Task: estimate the r2SCAN+U+rVV10 result for orthorhombic Cs2CoBr4Cl2 (space group #71).
Answer: average QTAIM atomic volume of Cs 34.7 Å3, average QTAIM atomic volume of Co 9.8 Å3, average QTAIM atomic volume of Br 33.9 Å3 and average QTAIM atomic volume of Cl 29.5 Å3

Q: What does r2SCAN meta-GGA give for orthorhombic Mg5RhPt6 (space group #71)?
A: The number of electrons in occupied 4d states per Rh atom is 8.5, the Rh 4d-band center vs. EF (occupied states) is -2.00 eV, the number of electrons in occupied 5d states per Pt atom is 9.3 and the Pt 5d-band center vs. EF (occupied states) is -3.17 eV.

Task: estimate the r2SCAN+U result for monoclinic Cu2Mn3O8 (space group #5).
Answer: ⟨q_Bader⟩(Cu) 1.28 e, ⟨q_Bader⟩(Mn) 2.00 e and ⟨q_Bader⟩(O) -1.07 e

Task: estimate the r2SCAN+rVV10 result for hexagonal ordered Ba0.5Sr0.5Cu (space group #186).
Answer: Im ε_inter at ħω = 3 eV 4.9 and Im ε_inter at ħω = 5 eV 2.4

Q: What does r2SCAN meta-GGA give for rocksalt vanadium carbide?
A: The closest V–C contact distance is 2.07 angstrom.

Task: estimate the r2SCAN meta-GGA result for monoclinic C14H18Cl2N2S2 (space group #14).
Answer: r²SCAN bandgap excluding SOC 2.31 eV

Q: What does r2SCAN meta-GGA give for hexagonal V4IrGaC2 (space group #187)?
A: The number of electrons in occupied 3d states per V atom is 3.9, the V 3d-band center vs. EF (occupied states) is -2.81 eV, the number of electrons in occupied 5d states per Ir atom is 7.9, the Ir 5d-band center vs. EF (occupied states) is -3.43 eV, the number of electrons in occupied 4s states per Ga atom is 1.1 and the Ga 4s-band center vs. EF (occupied states) is -6.70 eV.

Q: What does r2SCAN meta-GGA give for tetragonal TiFe2Ni (space group #123)?
A: The total magnetic moment per atom is 0.95 μB/atom.

Task: estimate the r2SCAN meta-GGA result for Y2VB6 (space group P6/mmm).
Answer: principal component of the electric field gradient at the boron site -1.04 ×10²¹ V/m², EFG asymmetry parameter η at the B site 0.18, magnitude of CQ(B) 1.02 MHz and highest pure quadrupole resonance frequency of boron 0.512 MHz

Task: estimate the r2SCAN meta-GGA result for TaIrAl (space group I4mm).
Answer: abs. cross section per particle volume (small sphere in water, 400–700 nm) 9.6 μm²/μm³ and abs. cross section per particle volume (small sphere in water, 700–1350 nm) 6.0 μm²/μm³

Task: estimate the r2SCAN meta-GGA result for orthorhombic Mo3Fe (space group #65).
Answer: closest Mo–Fe contact distance 2.62 angstrom and distance between nearest molybdenum atoms 2.67 angstrom

Task: estimate the r2SCAN meta-GGA result for monoclinic Pb4MnSb6S14 (space group #14).
Answer: stiffness matrix element C44 19.7 GPa, stiffness matrix element C55 17.6 GPa, stiffness matrix element C66 9.2 GPa, stiffness matrix element C15 5.2 GPa, stiffness matrix element C25 1.6 GPa and stiffness matrix element C35 0.0 GPa

Task: estimate the r2SCAN meta-GGA result for monoclinic ScTiW2C3 (space group #8).
Answer: bare Drude plasma energy 4.14 eV, minimum principal-axis bare plasma energy ħω_p,min 3.14 eV, first (lowest) plasmon energy 22.81 eV, solar absorptance at zero transmittance 47 %, VLT (10 nm film) 24 % and spectral extent of optical hyperbolicity 0.00 eV

Q: What does r2SCAN meta-GGA give for monoclinic LiPa2O5 (space group #15)?
A: The density of states at the Fermi level is 0.26 per eV per atom.

Task: estimate the r2SCAN meta-GGA result for monoclinic Li2ZnF4 (space group #12).
Answer: electron effective mass m* 0.67 mₑ

Q: What does r2SCAN+rVV10 give for monoclinic C22H14O3 (space group #9)?
A: The calculated minimum direct band gap is 2.74 eV.

Q: What does r2SCAN meta-GGA give for orthorhombic Nb2Pd3S8 (space group #55)?
A: The stiffness matrix element C11 is 31.1 GPa, the stiffness matrix element C12 is 13.4 GPa, the stiffness matrix element C13 is 9.6 GPa, the stiffness matrix element C22 is 44.7 GPa, the stiffness matrix element C23 is 11.4 GPa and the stiffness matrix element C33 is 142 GPa.

Task: estimate the r2SCAN meta-GGA result for cubic MnNiCuGa (space group #216).
Answer: heat of formation -0.20 eV/atom

Task: estimate the r2SCAN+U result for cubic Ba2NiIrO6 (space group #225).
Answer: ratio of bulk modulus to shear modulus 1.88, longitudinal wave speed cL 5.56 km/s, shear wave velocity 3.10 km/s, average sound velocity 3.45 km/s, Debye characteristic temperature 437 K and κL,min 1.2 W/(m·K)

Q: What does HSE06 hybrid DFT give for orthorhombic PdAuBi (space group #63)?
A: The calculated band gap with SOC is 0.00 eV.

Task: estimate the r2SCAN meta-GGA result for tetragonal Sr2Ag3AlSn4 (space group #115).
Answer: D_calc 6.58 g cm⁻³

Q: What does r2SCAN with spin–orbit coupling give for monoclinic C10H14O3 (space group #4)?
A: The band gap Eg including spin-orbit coupling (r2SCAN) is 3.72 eV.

Q: What does r2SCAN meta-GGA give for MgCrN2 (space group P63/mmc)?
A: The hole effective mass mh* in the (001) plane is 0.99 mₑ and the hole mass parallel to the c-axis is 3.3 mₑ.

Task: estimate the r2SCAN meta-GGA result for orthorhombic Mg2IrZn (space group #63).
Answer: Im ε_inter at ħω = 3 eV 13 and Im ε_inter at ħω = 5 eV 5.2